Computed values

tetragonal FeRh$_2$Al$_3$ (P4/mmm), (110) slab, t$_{film}$ = 4.1 Å; HISS (remark: doubtful: it includes the strain energy of another functional's geometry); surface energy 1.79 J/m²
CrB-type YGe (Cmcm), (110) slab, t$_{film}$ = 3.9 Å; r2SCAN; surface energy 1.66 J/m²
tetragonal Hf$_5$NbRh$_4$ (P4/mmm), (110) slab, t$_{film}$ = 9.3 Å; r2SCAN+SOC (remark: doubtful: it includes the strain energy of another functional's geometry); surface energy 1.82 J/m²
rhombohedral Ir$_4$Ni (R$\bar{3}$m), (10$\bar{1}$1) slab, t$_{film}$ = 4.6 Å; PET-OMat-S (machine-learned potential); surface energy 2.52 J/m²
rhombohedral Au$_2$SnSb (R3m), (11$\bar{2}$0) slab, t$_{film}$ = 8.3 Å; MS-B86bl (remark: doubtful: it includes the strain energy of another functional's geometry); surface energy 0.37 J/m²
monoclinic CuAlSeTe (Cc), (010) slab, t$_{film}$ = 12.2 Å; PBEsol; surface energy 0.38 J/m²
hexagonal Hf$_2$V$_3$Fe (P6$_3$/mmc), (10$\bar{1}$0) slab, t$_{film}$ = 8.9 Å; PBEsol; surface energy 2.64 J/m²
scheelite-type calcium molybdate, (001) slab, t$_{film}$ = 11.3 Å; WC (remark: doubtful: it includes the strain energy of another functional's geometry); surface energy 0.45 J/m²
orthorhombic CaCu$_2$O$_3$ (Pmmn), (100) slab, t$_{film}$ = 8.1 Å; r2SCAN; surface energy 0.66 J/m²
Ca2NH (R-3m), (11-20) surface, 14.1 Å film; BEEF-vdW (remark: doubtful: it includes the strain energy of another functional's geometry); surface energy 1.18 J/m²
orthorhombic Mg$_3$ZnO$_4$ (Imm2), (100) slab, t$_{film}$ = 8.7 Å; r2SCAN+D3(BJ); surface energy 1.53 J/m²
trigonal TiNb$_2$Ru$_3$ (P$\bar{3}$m1), (11$\bar{2}$0) slab, t$_{film}$ = 6.6 Å; HSE06 (remark: doubtful: it includes the strain energy of another functional's geometry); surface energy 2.25 J/m²
rhombohedral BaSrMgPd (R3m), (11$\bar{2}$0) slab, t$_{film}$ = 11.4 Å; AM05; surface energy 0.53 J/m²
monoclinic Sr$_4$RhPt (C2/c), (001) slab, t$_{film}$ = 5.6 Å; vdW-DF2 (remark: doubtful: it includes the strain energy of another functional's geometry); surface energy 0.33 J/m²
tetragonal Ti$_2$TaNbC$_4$ (P4mm), (110) slab, t$_{film}$ = 6.6 Å; r2SCAN+SOC (remark: doubtful: it includes the strain energy of another functional's geometry); surface energy 1.66 J/m²
orthorhombic V$_3$B$_4$ (Immm), (010) slab, t$_{film}$ = 6.0 Å; r2SCAN; surface energy 4.15 J/m²